formula & symmetry & case & functional & result \\
\hline
WNbS4 & - & sheet & rSCAN & electron work function 6.1 eV \\
AlAsInP & Pmm2 & (001) plane strained biaxially by +1.2% & DFT (PBE) & lattice constant a 4.158 angstrom; unit-cell parameter b 4.188 angstrom; c lattice constant 5.776 angstrom; crystal density 4.090 g cm⁻³; mean distance to the closest neighbouring atom 2.487 angstrom; shortest P–X distance (X in the first shell) 2.433 angstrom \\
MoS2Se2Sn & P3m1 & (0001) plane strained biaxially by +1.5% & SCAN & DOS within ~0.4 eV of EF 0.172 states/eV per atom \\
CuCdC2O6 & R-3 & - & MACE-MPA-0 (machine-learned potential) & average volume per atom 11 Å3/atom \\